DFT results

RPBE at r2SCAN's lattice run on diamond cubic Si (Fd-3m), interstitial B, charge -1, C1 but nearly Cs symmetry, local vibrational mode: the highest of 3 finished: ω_harm (64-site cell, 1 k-point) = 813 cm-1
rev-vdW-DF2 run on β-Si3N4(0001) with 6.0 NH2 and 6.0 NH per nm², band of the rock of NH2 bonded to Si (3 modes per cell) at the reacting site before the step N-H* + HfCp(NMe2)3 → N-Hf(C5H5)(NMe2)2* + HNMe2, 1.5 nm² cell (remark: such values missed their lab check in r2SCAN+rVV10) finished: intensity-weighted harmonic frequency ΣI_iω_i/ΣI_i = 862 cm-1